First-principles data

With r²SCAN ΔSCF on r²SCAN+rVV10 geometries, we obtain for an N atom (bonded to H and 2 Si, and to W of the surface) of intact adsorbed SiMe3(NHSiMe3) on bare W(110) (coverage 0.88 per nm²) (remark: its lab check passed, but had no case like this; at best metastable, as a reacted form is lower) a N 1s BE (vs. E_F, one-point calibration to experiment) of 398.49 eV.
With r²SCAN+rVV10, we obtain for the etch step CH3Cl(g) → CH3 (on 1 Ge) + Cl (on 1 Ge) (CH3Cl breaking its C-Cl bond) on dimer-reconstructed clean (100) surface of germanium, p(2×2) with buckled dimers (cell area 1.28 nm²) (remark: not checked against measurements) a binding energy of the reactant on the surface before reaction (negative if bound) of -0.56 eV and an energy of reaction, separated reactants to product of -2.38 eV.
Calculations on the reaction CHC* → CH* + C* on Si-terminated NiSi2(111) with harmonic transition-state theory on r²SCAN+rVV10//rev-vdW-DF2 (remark: the same calculation in rev-vdW-DF2 missed its lab check on barriers; the surface itself rearranges) yield a log10(k_1/s⁻¹), forward step, T = 200 °C of -13.7, a log10(k_1/s⁻¹), forward step, T = 300 °C of -9.0, a log10(k_1/s⁻¹), forward step, T = 400 °C of -5.8 and a base-10 logarithm of the per-site reverse rate constant in s⁻¹ at 300 °C and unit coverages of 6.1.
With binary-encounter-Bethe (BEB) theory on Hartree-Fock orbitals with an ωB97M-V threshold, we obtain for gaseous TiH3 (name: titanium trihydride) (remark: not checked against measurements; Hartree-Fock's electronic state may differ from DFT's; may be too high, from the shift of the highest orbital) an ionization rate constant K_iz for Maxwellian electrons at T_e = 2 eV of 7.2e-16 m³/s, an ionization rate constant K_iz for Maxwellian electrons at T_e = 3 eV of 4.2e-15 m³/s, an ionization rate constant K_iz for Maxwellian electrons at T_e = 5 eV of 1.9e-14 m³/s and an ionization rate constant K_iz for Maxwellian electrons at T_e = 10 eV of 7.3e-14 m³/s.
Calculations on free-standing graphene with a single C vacancy whose 3 rim atoms are replaced by N (periodic sheet model, 71 atoms per supercell) with r²SCAN+rVV10 yield a work function of 4.62 eV.
Calculations on the reaction benzotriazole → C6H4N3* + H* (by N-H scission) on amorphous HfO2 with 6.7 OH per nm² (1.19 nm² cell, gas at 10 Pa) with transition-state theory on optB88-vdW//r²SCAN+rVV10 (remark: r2SCAN+rVV10 missed its lab check on sticking probabilities; one patch of a glass that a learned potential made) yield an Arrhenius activation energy at 250 °C, relative to the adsorbed state of 0.07 eV, a log10 k_fwd (k_fwd in s⁻¹, adsorbed reactant) at 250 °C of 12.0 and a log₁₀ of the forward reaction rate per surface site (s⁻¹) at 250 °C, back reaction ignored of 4.3.
Calculations on the reaction CO* → C* + O* on Al-terminated θ-CuAl2(001) precovered with 10.9 O per nm² (1.46 nm² cell) with harmonic transition-state theory on RPBE//rev-vdW-DF2 (remark: the layer has a lower arrangement that the search missed; the saddle has no imaginary mode on a rigid slab; the surface itself rearranges; the layer rearranges into a higher form than its reference, and a lower one may exist; may include a further rebuilding of the surface; any barrier to entering the layer is left out; the saddle is mainly another motion than the bond's breaking) yield a log10 of the unblocked reaction probability per gas-surface encounter at 300 °C (no blocking by the layer) of -8.3.
With binary-encounter-Bethe (BEB) theory on Hartree-Fock orbitals with an ωB97M-V threshold, we obtain for gaseous RuEt(CO) (name: carbonyl(ethyl)ruthenium) (remark: not checked against measurements; Hartree-Fock's electronic state may differ from DFT's) a peak electron-impact total ionization cross section (TICS) of 14.5 Å² and an electron ionization (EI) cross-section peak energy of 78 eV.
Calculations on Hf on Zn's site in wurtzite ZnO in P63mc (charge +2, no free-carrier scattering, averaged over directions) with r²SCAN + T-matrix and Boltzmann transport (remark: this method missed its lab check on dopants that give free carriers; the defect's scattering is probably a little low; the change in the bonds probably reaches beyond the atoms calculated) yield a critical defect concentration for a 10% drop in κ_L at 300 K of 6.5e+18 cm⁻³ and a critical defect concentration for a 50% drop in κ_L at 300 K of 1.1e+20 cm⁻³.
With DFT-PBEsol, we obtain for a Ru adatom on Rh(110) (remark: functionals disagree on its spin) an energy change on exchange with a surface atom of -0.400 eV.
With ωB97M-V/SMD//B3LYP-D4, we obtain for the third transition state in the aqueous cleavage of the Si-Si bond of Si(OH)2F-SiH3 (a cluster model of silicon) by HF2⁻ (3 further explicit waters, etchant at 1 mol/L, associative path; at this point: H transfer) a partial charge on the central Si from IAO population analysis of 2.03 e and a net atomic charge of the leaving Si from IAO population analysis of -0.07 e.
With r²SCAN+rVV10, we obtain for the reaction Si-Si + H2O → Si-OH + H-Si of one molecule with one Si-Si bond in amorphous Si40O70 cell representing SiOₓ at x = 1.75 (at one 2.32 Å bond picked for a low transition state and as typical, with the attacked Si bonded to 3 O and 1 Si, and the leaving Si to 3 O and 1 Si at angles of 103°, 111° and 119° to the bond) (remark: the glass is a bond-switching model; other bonds change too) a zero-point vibrational energy (ZPVE) correction to the saddle-point energy relative to the free molecule and the gas-free glass of -0.03 eV and a zero-point vibrational energy correction to the reaction energy (isolated molecule and bare glass as reactants) of 0.10 eV.
Calculations on the reaction HCOOH* → COOH* + H* on Mo(110) precovered with 5.3 Br per nm² (1.12 nm² cell) with RPBE//rev-vdW-DF2 (remark: the barrier may be too high, as the path starts above the reactants' lowest state; the layer rearranges into a higher form than its reference, and a lower one may exist) yield a change in transition-state energy from the clean surface, with both energies relative to the gas of 0.83 eV.
With hybrid DFT (HSE06), we obtain for phosphorus replacing germanium (P_Ge) in α-quartz germanium(IV) oxide in P3_121 (Δμ_i = 0 for all elements, relative to the elemental phases) (remark: a lower state may be missing; not checked against measurements) a midgap formation energy of -2.48 eV, an energetically most favorable charge state, Fermi level halfway between VBM and CBM of 1 e and a ΔE_f(q = +1) with the Fermi energy at the VBM of -5.41 eV.
Calculations on the reaction Si (second layer) + Ge (top layer) → Si (top layer) + Ge (second layer) (direct exchange between the top two layers; the two bonded atoms swap places directly, with no adatom or vacancy to help) on bare Ge(001)-2×1 surface (surface supercell of 2.56 nm²) with r²SCAN+rVV10 (remark: not checked against measurements) yield an activation energy E_a of 1.82 eV and an E_a,rev of 1.51 eV.
Calculations on SiH3Cl(ads) on Cu(111) with r²SCAN+rVV10//rev-vdW-DF2 (remark: the same calculation in rev-vdW-DF2 missed its lab check) yield an E_ads (negative if bound) of -0.80 eV and an E_f [SiH4(g)/HCl(g)/H2(g) reference] of -1.59 eV.
With r²SCAN+rVV10 + harmonic transition-state theory on rescaled rev-vdW-DF2 geometries and vibrations, we obtain for C diffusion into the Co/Si-terminated CoSi(100) surface (carbon coverage 1.3 nm⁻², from the most favorable site on the surface to the most favorable one at most 2.15 Å beneath it) (remark: not checked against measurements; the slab may have a lower magnetic state) a base-10 logarithm of the rate constant in s⁻¹ at 200 °C of 5.3, a base-10 logarithm of the rate constant in s⁻¹ at 300 °C of 6.7 and a base-10 logarithm of the rate constant in s⁻¹ at 400 °C of 7.6.
Calculations on BaAl2Si2 in Pnma (r²SCAN geometry, b < a < c setting) with r²SCAN+SOC (remark: its Fermi surface is small, so slight doping could change this greatly) yield a ρλ along the a axis at constant λ of 215 ×10⁻¹⁶ Ω m², a resistivity–mean free path product for transport along b, constant-λ approximation of 111 ×10⁻¹⁶ Ω m², a (ρ₀λ)_c, constant mean free path of 423 ×10⁻¹⁶ Ω m² and a product of bulk resistivity and electron mean free path ρ_0λ (constant λ, conductivity averaged over directions) of 188 ×10⁻¹⁶ Ω m².
Calculations on the reaction OH* + MeSO3H → O3SMe* + H2O (surface group's replacement) on hydroxylated rutile SnO2(110) (4.7 terminal OH nm⁻², 4.7 bridging OH nm⁻²) (surface supercell of 1.29 nm²) with transition-state theory on r²SCAN+rVV10 (remark: not checked against measurements; sensitive to the slab's thickness) yield a base-10 logarithm of the rate constant (s⁻¹) at 300 °C, with an intermediate as the initial state of 6.8 and a base-10 logarithm of the rate constant (s⁻¹) at 400 °C, with an intermediate as the initial state of 7.7.
With transition-state theory on rev-vdW-DF2//r²SCAN+rVV10, we obtain for bis(ethylcyclopentadienyl)ruthenium adsorbed on a full inhibitor layer of (dimethylamino)trimethylsilane (bound by SiMe3(NMe2) → SiC5H14N* + ½ H2; 2.0 per nm²), less one molecule per cell, on pristine Co(0001) (at a gas pressure of 10 Pa, in a 1.47 nm² simulation cell) (remark: not checked against measurements; with estimated vibrations) a log10 of the equilibrium fractional coverage by the intact molecule at 250 °C, ignoring reactions of -4.3.
Calculations on the gas-phase dissociation InH(OiPr) → InH + OiPr with B2GP-PLYP-D3(BJ)//ωB97X-D3(BJ) (remark: not checked against measurements) yield a bond strength (BDE, 0 K) of 1.96 eV.
Calculations on the gas-phase dissociative electron attachment e⁻ + tBuBr → CH3CBr(CH2)CH3 + H⁻ (parent molecule: tert-butyl bromide) with B2GP-PLYP-D3(BJ)//ωB97X-D3(BJ) (remark: not checked against measurements) yield a thermodynamic energy threshold E_thr at 0 K of 3.63 eV.
Calculations on an O₂Si-back-bonded Si dangling bond near the SiO2/Si(110) interface (1.4 Å into the amorphous SiO2 from interface 1, total charge 0, reaction: Si-H + H′2 → Si-H′ + HH′) with HISS (remark: one path at one site in one model; the same calculation in HSE06 missed its lab check) yield an energy of the initial state with respect to a lone neutral passivated site and a free H2 molecule of 0.45 eV, a TS energy vs. isolated neutral passivated site + H2(g) of 2.64 eV and a final-state energy relative to the isolated neutral passivated site and gas-phase H2 of 0.06 eV.
With harmonic transition-state theory on RPBE//rev-vdW-DF2, we obtain for the reaction AlCpI2* → AlCpI* + I* on Al-terminated Al3Ta(110) a log10(k_1/s⁻¹), forward step, T = 200 °C of 11.6, a log10(k_1/s⁻¹), forward step, T = 300 °C of 11.8, a log10(k_1/s⁻¹), forward step, T = 400 °C of 11.9, a base-10 logarithm of the per-site reverse rate constant in s⁻¹ at 300 °C and unit coverages of 12.1 and a log10 of the reaction probability per incident gas molecule at 300 °C of 0.0.